DFT results

compound	space group	functional	result
triclinic C16H17F3N2O2	P-1, no. 2	DFT-HSE06	theoretical Eg (direct) 3.38 eV; theoretical band gap with SOC 3.36 eV
PbMnO3	P2/c	DFT-HSE06	theoretical Eg (direct) 0.15 eV